Within DFT-LDA, Mg2Sc2AlGaO8 [Pm] is found to have a mean electron mass of 0.46 m_e.

Within r²SCAN, SnGe2N4 [P21/m] is found to have a mean electron mass of 0.20 m_e.

Ge2CO2 [I-4m2] was studied in PBE+D3(BJ) (remark: doubtful: differences from other cells or methods may come from unequal k-meshes, smearings or other settings), where its mean electron mass equals 0.27 m_e.

A nanosheet of Sb6SSe4Te4 [Cm] (layer count 2) was studied in r2SCAN+D3(BJ), where its mean electron mass equals 0.13 m_e.

A nanosheet of WMoS2Se2 [Cm] (1-layer) was studied in optB88-vdW, where its mean electron mass equals 0.44 m_e.

A nanosheet of Sn2SSe3 [Cm] (layer count 2) was studied in r2SCAN+D3(BJ) (remark: doubtful), where its mean electron mass equals 0.33 m_e.

Hf2Ti2N4BrCl3 [Pm] was studied in DFT-LDA (remark: doubtful), where its mean electron mass equals 0.48 m_e.

Within GGA-PBE, a nanosheet of 3R-tungsten disulfide [R3m] (1-layer) is found to have a mean electron mass of 0.30 m_e.

Li2TaNbO6 [C2] was studied in LAK, where its mean electron mass equals 2.53 m_e.

WMoTe4 [Cm] was studied in BLYP (remark: doubtful), where its mean electron mass equals 0.94 m_e.

Within r²SCAN, Tl3NSeS2 [Cm] is found to have a mean electron mass of 0.55 m_e.

A nanosheet of scandium chloride [R-3] (1-layer) was studied in GLLB-SC, where its mean electron mass equals 1.98 m_e.